Computed values

We ran DD-PBE0 on HSE06 geometries on a nitrogen vacancy defect in w-AlN (charge 0, spin 1/2, about Cs symmetry, nucleus: N with 4 Al at 1.88 to 1.90 Å, 3.59 Å from the atom with the most spin, mean of 2 alike) and found that its ¹⁴N isotropic hyperfine coupling constant is 9.11 MHz, its ¹⁴N anisotropic hyperfine constant b (A∥ = a + 2b) is 1.07 MHz, its ¹⁴N nuclear quadrupole coupling constant is 0.19 MHz and its net unpaired spin inside the atomic Voronoi polyhedron is 0.024 electrons.
When a pair made of aluminum at the silicon position and an oxygen vacancy defect in sinoite (N₂OSi₂) (charge 0, spin 1/2, about C1 symmetry, nucleus: N with 3 Si at 1.71 to 1.74 Å, 1.71 Å from the atom with the most spin, the 2nd highest in isotropic coupling's size of 3 such) is calculated with PBEsol on HSE06 geometries (remark: this charge is never the stable one), the ¹⁴N isotropic hyperfine coupling constant is 17.0 MHz, the ¹⁴N anisotropic hyperfine constant b (A∥ = a + 2b) is 3.82 MHz, the ¹⁴N nuclear quadrupole coupling constant is -1.85 MHz and the net unpaired spin inside the atomic Voronoi polyhedron is 0.077 electrons.